Computed values

HSE predicts that the S_O defect in monoclinic gallia (threefold-coordinated O site with two octahedral Ga neighbors, charge state +2, S relaxed off-site) has an on-site spring constant k_min of sulfur in the most compliant direction of 10.4 eV/Å², an on-site IFC of S (intermediate axis) of 20.2 eV/Å² and a maximum principal value of the onsite force-constant tensor Φ_ii of the sulfur atom of 27.8 eV/Å².